- Mo2Nb2S3Se5 (Cm, #8): r²SCAN+rVV10 formation energy -0.99 eV/atom
- Pt4S5Te3 (Pm, #6), freestanding sheet, 2-layer stack: HSE06+D3(BJ) (remark: doubtful) ionization energy 4.43 eV
- Au4ScV (P4/mmm, #123): PET-OMat-S (machine-learned potential) elastic constant C44 63.72 GPa, Poisson's ratio (Hill average) 0.328
- CaPb2S4Sn (P2/m, #10): MACE-MPA-0 (machine-learned potential) formation energy -0.89 eV/atom
- Ga2LaPd2Sc(10-10) surface (P-3m1, #164), 3.8 Å thick film: HSE06 hybrid DFT work function 4.07 eV
- marrite (AgAsPbS3), (001) surface, 7.2 Å thick film: PET-MAD-S 1.6 (machine-learned potential) surface energy 0.25 J/m2
- Ba4Ni (Fdd2, #43), neutral O interstitial defect, supercell size: 30 atoms: DFT (PBEsol) density of states within about 0.4 eV of the Fermi level 0.967 states/eV per atom
- Gd2O3 (Ia-3), P substituting for O, 1 in 24: DFT (PBEsol) theoretical widest gap near the Fermi level 0.835 eV, theoretical gap between filled and empty levels 0.357 eV; vs experimental value: undoped Gd2O3 (cubic, Ia-3): band gap 5.4 eV
- delafossite CuLaO2 (R-3m, #166): HSE06 hybrid DFT theoretical band gap 3.98 eV
- Na2ScSe4Y (P2/m, #10): DFT (PBEsol) formation energy -1.65 eV/atom
- MnP-type GePd: HSE06 hybrid DFT density of states within about 0.2 eV of the Fermi level 0.197 states/eV per atom
- Co2PtTi (P4/mmm, #123), neutral missing Ti atom, pure-element reservoirs, 32-atom supercell: PET-OMat-S (machine-learned potential) formation energy 3.98 eV
- LiMn2Se6Zr (P-3m1, #164), neutral missing Se atom (next to 3 Zr), supercell size: 30 atoms: HSE06 hybrid DFT density of states within about 0.4 eV of the Fermi level 0.325 states/eV per atom, spin polarisation near the Fermi level 81.94 %, largest spin moment on one atom 4.077 μB
- In2NiY6 (P-62m, #189), Y-site Ta (14-fold site), 1 of 18 replaced: HSE06 hybrid DFT density of states within about 0.4 eV of the Fermi level 0.859 states/eV per atom
- AgCu4 (P4/nmm, #129), Cu-site Co (site 3 of 4), x_Co = 6.25%: r2SCAN meta-GGA density of states within about 0.4 eV of the Fermi level 0.305 states/eV per atom, spin polarisation near the Fermi level -5.58 %, net spin moment of the cell 1.88 μB, largest spin moment on one atom 1.932 μB
- Fe6GaGe (P-6m2, #187): PBEsol+DMFT largest lasting moment of a d shell in the paramagnet 1.395 μB, largest instantaneous moment of a d shell 2.146 μB
- InN6Sc4Y (P3m1, #156), neutral In-on-Sc antisite (site 4 of 4), supercell size: 36 atoms: r2SCAN meta-GGA mean outward shift of the defect site's first shell of neighbours 0.067 Å, largest shift of a host atom 0.069 Å
- rutile O2Pb, Pb-site Sr, 1 of 8 replaced: PBEsol+SOC net spin moment of the cell 2 μB, largest spin moment on one atom 0.439 μB, largest orbital moment on one atom, in size 0.003 μB
- CoNiRu6W8 (Cmmm, #65): r2SCAN meta-GGA density of states within about 0.4 eV of the Fermi level 0.779 states/eV per atom, energy of mixing from W4Ru3Co and W4Ru3Ni in the I4/mmm structure 0.769 meV/atom
- BaAuGe (P63/mmc): DFT (PBEsol) density of states within about 0.4 eV of the Fermi level 0.726 states/eV per atom
- Zn4HgSeTe4 (P1): PET-OMat-S+D3(BJ) (machine-learned potential) transverse speed of sound in a polycrystal 1.824 km/s, elastic Debye temperature 199.4 K
- Co4Rh (P-6m2, #187): DFT (PBEsol) density of states within about 0.4 eV of the Fermi level 1.114 states/eV per atom, spin polarisation near the Fermi level -27.54 %, shear modulus (Hill average) 122.3 GPa, Young's modulus (Hill average) 314.3 GPa, elastic constant C11 425.7 GPa, elastic constant C12 181.1 GPa
- BIr(100) surface (P4/nmm, #129), 4.3 Å thick film: r2SCAN meta-GGA surface energy 2.43 J/m2
- Ag3AlGa2S5Se (P1, #1): DFT (PBEsol) formation energy -0.57 eV/atom